Simulation summary

| Crystal | System | Method | Remark | Result |
|---|---|---|---|---|
| clean W(110) | reaction HfCl4 → HfCl3* + Cl* at a full inhibitor layer of acetone (bound by acetone → C3H5O* + ½ H2; 4.7 per nm²), less one molecule per cell,, surface cell area 1.48 nm², p = 10 Pa | transition-state theory on optB88-vdW//r2SCAN+rVV10 | not checked against measurements; a lower path may exist; from a constrained structure, not a true saddle; no saddle was found; the product can fall back, so it assumes a further step that takes 1 s; with estimated vibrations | base-10 logarithm of the per-site net rate in s⁻¹ at 150 °C, assuming no competing reactions -8.1; base-10 logarithm of the per-site net rate in s⁻¹ at 250 °C, assuming no competing reactions -9.3; base-10 logarithm of the per-site net rate in s⁻¹ at 350 °C, assuming no competing reactions -10.0 |
| hydroxylated (0001) face of hexagonal La$_2$O$_3$ at an areal OH density of 10.0 nm⁻² | reaction Ru(tmm)(CO)3 → RuC7H6O3* (in which the surface's O-H bond parts; Ru(tmm)(CO)3 = tricarbonyl(trimethylenemethane)ruthenium) at a full inhibitor layer of butanethiol (bound by BuSH + OH* → C4H9S* + H2O; 5.8 per nm²), less one molecule per cell,, in-plane cell area 1.20 nm² | rev-vdW-DF2//r2SCAN+rVV10 | not checked against measurements; a higher saddle may lie on the way; an unconfirmed saddle; the slab has a lower form; the surface has many forms, and lower ones may exist | E$_{TS}$ − E(separated reactants) 1.97 eV; activation energy from the adsorbed state 2.55 eV; ΔE$_{TS}$ = E$_{TS}$(with inhibitor) − E$_{TS}$(without inhibitor), best site on each surface 1.98 eV |
| bare Mo(110) | MoCl5 adsorbed on a full inhibitor layer of 1-hexene (bound by BuCHCH2 → BuCHCH2*; 3.3 per nm²), less one molecule per cell,, 1.54 nm² cell | transition-state theory on optB88-vdW//r2SCAN+rVV10 | not checked against measurements; the inhibitors move aside, over an unknown barrier; with estimated vibrations | Arrhenius E$_{des}$ for intact molecular desorption at 400 °C 5.86 eV; log10 of the rate constant for non-dissociative desorption in s⁻¹ at 250 °C -38.5; log10 of the rate constant for non-dissociative desorption in s⁻¹ at 400 °C -25.8; log10 of the rate constant for non-dissociative desorption in s⁻¹ at 550 °C -17.9 |
| OH-terminated amorphous HfO$_2$ (6.7 OH nm⁻²) | reaction C2H5S* + H2O → EtSH + OH* at a full inhibitor layer of ethanethiol (bound by EtSH + OH* → C2H5S* + H2O; 3.3 per nm²), in-plane cell area 1.19 nm² | r2SCAN+rVV10 | one patch of a glass that a learned potential made; the reference surface relaxed to a lower form; the saddle may be that of another motion | Bader atomic charge of the S atom taking part in the reaction, at the transition state -0.61 e; Bader atomic charge of the O atom taking part in the reaction, at the transition state -1.29 e; Bader atomic charge of the H atom taking part in the reaction, at the transition state 0.55 e |
| TiN(111) covered by a complete O layer continuing the N sublattice, with H on one third of the O atoms | tetraisopropoxohafnium adsorbed, in-plane cell area 1.62 nm² | RPBE//r2SCAN+rVV10 | not checked against measurements | molecular E$_{ads}$, negative for exothermic adsorption -0.03 eV |
| hydroxylated wurtzite ZnO(0001) (5.6 bridging OH/nm²) | reaction O-H* + HfCp(NMe2)3 → O-Hf(C5H5)(NMe2)2* + HNMe2 (HfCp(NMe2)3 = (cyclopentadienyl)tris(dimethylamido)hafnium), surface cell area 1.08 nm², p = 10 Pa | transition-state theory on HSE06-D3(BJ)//r2SCAN+rVV10 | r2SCAN+rVV10 missed its lab check on sticking probabilities; a lower path may exist; a lower, reacted state exists; other bonds change too; the polar slab has an unscreened field | log10 of the back-reaction rate constant in s⁻¹ at 250 °C 8.9; log10 of the fraction of impinging molecules that react at 250 °C 0.0 |
| β-Si$_3$N$_4$(0001) with Cl and NH coverages of 6.0 and 6.0 nm⁻² | reaction Ru(dmbd)(CO)3 → Ru(dmbd)(CO)2* + CO (Ru(dmbd)(CO)3 = tricarbonyl(2,3-dimethylbutadiene)ruthenium), surface cell area 1.50 nm², p = 10 Pa | transition-state theory on optB88-vdW//r2SCAN+rVV10 | r2SCAN+rVV10 missed its lab check on sticking probabilities | base-10 logarithm of the per-site net rate in s⁻¹ at 150 °C, assuming no competing reactions -12.3; base-10 logarithm of the per-site net rate in s⁻¹ at 250 °C, assuming no competing reactions -10.0; base-10 logarithm of the per-site net rate in s⁻¹ at 350 °C, assuming no competing reactions -8.4; base-10 logarithm of the per-site net rate in s⁻¹ at 450 °C, assuming no competing reactions -7.3 |
| Mo native oxide, modeled as a-MoO$_3$ with 4.1 OH/nm² | H2O adsorbed on a full inhibitor layer of acetic acid (bound by AcOH + OH* → C2H3O2* + H2O; 4.1 per nm²), surface cell area 1.46 nm², p = 10 Pa | transition-state theory on rev-vdW-DF2//r2SCAN+rVV10 | r2SCAN+rVV10 missed its lab check on layers' densities and losses; one patch of a glass that a learned potential made | log10 of the equilibrium fractional coverage by the intact molecule at 250 °C, ignoring reactions -7.8 |
| clean Ru(0001) | reaction [C4H7O2]* + HfCl4 → Cl* + [C4H7O2]HfCl3* at a full inhibitor layer of butanoic acid (bound by nPrCOOH → C4H7O2* + ½ H2; 6.3 per nm²), less one molecule per cell,, surface cell area 1.57 nm², p = 10 Pa | transition-state theory on r2SCAN+rVV10 | not checked against measurements; from a constrained structure, not a true saddle; the top may be a constrained point on the way into the layer; with estimated vibrations | lg(A/s⁻¹) for the forward reaction of the adsorbed reactant, T = 250 °C 12.0 |
| Cl-terminated α-cristobalite SiO$_2$(101) (4.9 Cl/nm²) | reaction RuO4 → RuO4 (which only trades O with the surface, and is left with no bond to it), surface cell area 1.63 nm², p = 10 Pa | transition-state theory on r2SCAN+rVV10 | this method missed its lab check on sticking probabilities; with estimated vibrations | lg(A/s⁻¹) for the forward reaction of the adsorbed reactant, T = 250 °C 11.3; log10 of the rate constant from the adsorbed state in s⁻¹ at 250 °C -14.8 |
| clean Cu(111) | tetrakis(dimethylamido)hafnium adsorbed on a full inhibitor layer of octylphosphonic acid (bound by OctPO3H2 → PC8H18O3* + ½ H2; 5.4 per nm²), less one molecule per cell,, in-plane cell area 1.48 nm² | transition-state theory on optB88-vdW//r2SCAN+rVV10 | not checked against measurements; the reference layer relaxed to a lower form; with estimated vibrations | log10 of the rate constant for non-dissociative desorption in s⁻¹ at 150 °C 12.0 |
| clean Co(0001) | reaction [C4H7O]* + MoCl5 → Cl* + [C4H7O]MoCl4* at a full inhibitor layer of butanal (bound by butanal → C4H7O* + ½ H2; 6.1 per nm²), less one molecule per cell,, surface cell area 1.47 nm², p = 10 Pa | transition-state theory on optB88-vdW//r2SCAN+rVV10 | not checked against measurements; from a constrained structure, not a true saddle; the adsorbed precursor is ionized, so this holds only at about one per cell; the product can fall back, so it assumes a further step that takes 1 s; the reference layer relaxed to a lower form; the top may be a constrained point on the way into the layer; with estimated vibrations | base-10 logarithm of the per-site net rate in s⁻¹ at 250 °C, assuming no competing reactions -3.0; base-10 logarithm of the per-site net rate in s⁻¹ at 400 °C, assuming no competing reactions -5.4; base-10 logarithm of the per-site net rate in s⁻¹ at 550 °C, assuming no competing reactions -7.0 |
| NH$_2$/H-terminated Si(100)-(2×1) (one of each per dimer, all NH$_2$ on the same side of the dimer row) | reaction Si-H* + Hf(NEtMe)4 → Si-Hf(NEtMe)3* + HNEtMe (Hf(NEtMe)4 = tetrakis(ethylmethylamido)hafnium), in-plane cell area 1.18 nm² | HSE06-D3(BJ)//r2SCAN+rVV10 | r2SCAN+rVV10 missed its lab check on barriers; a lower path may exist; crowded by its periodic images | activation energy from the adsorbed state 1.02 eV; E$_{TS}$ − E(separated reactants) -0.02 eV |
| amorphous WO3 with 4.1 OH per nm² (a model of tungsten's native oxide), carrying the product of O-H* + Ru(tmm)(CO)3 → O-Ru(CO)3(tmm·H)* | H2 adsorbed, in-plane cell area 1.46 nm² | ωB97M-V//r2SCAN+rVV10 | not checked against measurements; one patch of a glass that a learned potential made | molecular E$_{ads}$, negative for exothermic adsorption -0.09 eV |
| Cu2O(100) with 5.6 bridging OH per nm² (a model of copper's native oxide), carrying the product of Mo(cht)(CO)3 → Mo(cht)(CO)2* + CO | H2 adsorbed, in-plane cell area 1.43 nm² | optB88-vdW//r2SCAN+rVV10 | not checked against measurements; the reference surface relaxed to a lower form | molecular E$_{ads}$, negative for exothermic adsorption -0.12 eV |
| AlN(0001), with NH2 on three in four of the top Al atoms and NH3 on the rest, carrying the product of N-H* + Ru(EtCp)(NC4H4) → N-Ru(EtCp)* + pyrrole | H2 adsorbed, surface cell area 1.00 nm², p = 10 Pa | transition-state theory on HSE06-D3(BJ)//r2SCAN+rVV10 | not checked against measurements; the polar slab has an unscreened field; the precursor's own reaction is doubtful | log10 of the equilibrium fractional coverage by the intact molecule at 250 °C, ignoring reactions -7.3 |